First-principles data

At the r2SCAN level, ordered SrHf0.5Zr0.5P2 (No. 10) (remark: metallic, and in good metals electrons carry most of the heat) shows a bulk/shear modulus ratio of 1.47, a longitudinal sound velocity of 5.51 km s⁻¹, a transverse speed of sound of 3.30 km s⁻¹, an average acoustic velocity of 3.65 km s⁻¹, a Θ_D of 382 K and a lower limit of lattice thermal conductivity of 0.83 W/(m K).
At the r²SCAN+rVV10 level, BiIn3S6 (P21/m) shows a bulk/shear modulus ratio of 1.83, a longitudinal sound velocity of 3.57 km s⁻¹, a transverse speed of sound of 2.01 km s⁻¹, an average acoustic velocity of 2.23 km s⁻¹, a Θ_D of 234 K and a lower limit of lattice thermal conductivity of 0.52 W/(m K).
At the r2SCAN level, Pd5AgAs (No. 123) (remark: metallic, and in good metals electrons carry most of the heat) shows a bulk/shear modulus ratio of 3.27, a longitudinal sound velocity of 4.51 km s⁻¹, a transverse speed of sound of 2.10 km s⁻¹, an average acoustic velocity of 2.36 km s⁻¹, a Θ_D of 279 K and a lower limit of lattice thermal conductivity of 0.76 W/(m K).
According to r2SCAN, Co4Zn5 (No. 139) (remark: metallic, and in good metals electrons carry most of the heat) has a bulk/shear modulus ratio of 2.23, a longitudinal sound velocity of 5.11 km s⁻¹, a transverse speed of sound of 2.70 km s⁻¹, an average acoustic velocity of 3.02 km s⁻¹, a Θ_D of 390 K and a lower limit of lattice thermal conductivity of 1.1 W/(m K).